Simulation summary

CdCo$_{2}$MgO$_{4}$ [Cmmm] by HSE06 → largest on-site spin moment 2.744 Bohr magnetons
CrF$_{5}$Mg [C2/c], spins up-up-down-down by MGGAC → largest on-site spin moment 2.841 Bohr magnetons
Cl$_{5}$MoORb$_{2}$ [I4mm] by LAK → largest on-site spin moment 0.902 Bohr magnetons
VSn4S8Se2 [P3m1] by HSE06 → largest on-site spin moment 1.374 Bohr magnetons
MnFe2MgN [P4/mmm], +2% biaxial strain in the (001) plane by sX-LDA → largest on-site spin moment 3.901 Bohr magnetons
MgMnO$_{6}$PbZn [R3] by r2SCAN → largest on-site spin moment 2.845 Bohr magnetons
F$_{5}$FeRb$_{2}$ [P4/mmm] by mBEEF → largest on-site spin moment 4.236 Bohr magnetons [experiment: F5FeRb2 (Pnma): ordered moment 3.5 μB (for Fe, 0 K, neutron diffraction)]
AlCr [Fd$\bar{3}$m] by HISS → largest on-site spin moment 3.898 Bohr magnetons